crystal & space group & case & method & formation enthalpy [eV] \\
\hline
Ru2CoSn & Fm-3m & neutral Co-on-Sn antisite, 32-atom cell, from the pure elements & PET-OMat-S (machine-learned potential) & 1.42 \\